Calculations on the (101) face of LaSbTe [P4/nmm] (7.9 Å film) with optB88-vdW yield an ionization energy of 5.20 eV.